First-principles data

triclinic C14H15ClN4O in P-1; r²SCAN+rVV10; cell volume per atom: 9.5 Å³ per atom
triclinic KMn(SeO4)2 in P-1; r2SCAN; mean local plus induced spin moment per Mn atom: 4 μ_B
orthorhombic CaAu2 in Imma; r2SCAN; number of 5d electrons per gold atom in filled states: 9.8; band center ε_5d − E_F of occupied Au states: -4.52 eV
orthorhombic TaReSi in Ima2; r2SCAN; avg. Im ε_inter for λ from 800 to 2500 nm: 32